Simulation summary

Task: estimate the HSE06 on r2SCAN geometries result for an extra Na atom in amorphous HfO2 (Fermi level at mid-gap) (remark: not checked against measurements; a learned potential made the glass).
Answer: most stable charge state 1 e

Q: What does HSE06 on r2SCAN geometries give for Nb on Si's site at the 30° Shockley partial in Si (Fd-3m) (Burgers vector 1/6⟨112⟩, line along ⟨110⟩, glide plane (111), core structure: glide set, with its core atoms paired along the line, one defect per 15.4 Å of line) (remark: not checked against measurements)?
A: The most stable charge state (at the core, Fermi level at mid-gap) is 0.00 e, the most stable charge state (in the bulk, Fermi level at mid-gap) is 0.00 e, the transition level above the bulk valence band (+1/0, at the core) is 0.55 eV, the transition level above the bulk valence band (0/-1, at the core) is 1.06 eV, the transition level above the bulk valence band (+1/0, in the bulk) is 0.40 eV and the transition level above the bulk valence band (0/-1, in the bulk) is 0.66 eV.

Task: estimate the HSE06 on r2SCAN geometries result for an extra W atom in amorphous Si2N2O (Fermi level at mid-gap) (remark: not checked against measurements; a learned potential made the glass; no lower charge was tried; the guest binds to a flaw of the glass in some cells).
Answer: most stable charge state 0.00 e

Q: What does HSE06 on r2SCAN geometries give for H in an interstitial site at the Ga core of the perfect 60° dislocation in GaAs (F-43m, #216) (Burgers vector 1/2⟨110⟩, line along ⟨110⟩, glide plane (111), core structure: glide set, with a 5/7 ring and a single period, one defect per 16.0 Å of line) (remark: not checked against measurements)?
A: The most stable charge state (at the core, Fermi level at mid-gap) is -1 e, the most stable charge state (in the bulk, Fermi level at mid-gap) is 1 e and the transition level above the bulk valence band (+1/-1, in the bulk) is 0.92 eV.

Q: What does PBEsol on r2SCAN geometries give for Rh interstitial in a-La2Si2O7 (εF = Eg/2, referenced to the VBM) (remark: not checked against measurements; a learned potential made the glass)?
A: The most stable charge state is 1 e.

Task: estimate the DD-PBE0 on r2SCAN geometries result for Ni interstitial in a-GeS2 (εF = Eg/2, referenced to the VBM) (remark: not checked against measurements; a learned potential made the glass; the guest binds to a flaw of the glass in some cells).
Answer: most stable charge state 0.00 e

Task: estimate the HSE06 on r2SCAN geometries result for Li_i at the 90° As-core Shockley partial in BAs (F-43m, #216) (Burgers vector 1/6⟨112⟩, line along ⟨110⟩, glide plane (111), core structure: glide set, with the double-period reconstruction, one defect per 13.5 Å of line) (remark: not checked against measurements; an electronic state is unsure).
Answer: most stable charge state (at the core, Fermi level 46% of the way up the gap) -2 e and most stable charge state (in the bulk, Fermi level 46% of the way up the gap) 1 e

Q: What does HSE06 on r2SCAN geometries give for interstitial Cu at the core of the pure screw threading dislocation with b = [0001] in GaN (P6_3mc, #186) (b = [0001], line direction [0001], lowest-energy core found, one defect every 10.4 Å along the line) (remark: not checked against measurements)?
A: The most stable charge state (at the core, Fermi level at mid-gap) is 1 e, the most stable charge state (in the bulk, Fermi level at mid-gap) is 1 e, the transition level above the bulk valence band (+1/-1, at the core) is 2.31 eV and the transition level above the bulk valence band (-1/-2, at the core) is 2.81 eV.

Task: estimate the r2SCAN meta-GGA result for Ni dissolved interstitially in a-SiCN:H with 21% H (εF = Eg/2, referenced to the VBM) (remark: not checked against measurements; the glass is a bond-switching model; the guest binds to a flaw of the glass in some cells).
Answer: most stable charge state 0.00 e

Q: What does HSE06 on r2SCAN geometries give for Ni interstitial in a-In2O3 (εF = Eg/2, referenced to the VBM) (remark: not checked against measurements; a learned potential made the glass)?
A: The most stable charge state is 3 e.

Task: estimate the r2SCAN meta-GGA result for Rh interstitial in a-Ta3N5 (εF = Eg/2, referenced to the VBM) (remark: not checked against measurements; a learned potential made the glass).
Answer: most stable charge state 3 e

Task: estimate the DD-PBE0 on r2SCAN geometries result for an extra Ir atom in amorphous Ta2O5 (Fermi level at mid-gap) (remark: not checked against measurements; a learned potential made the glass).
Answer: most stable charge state 3 e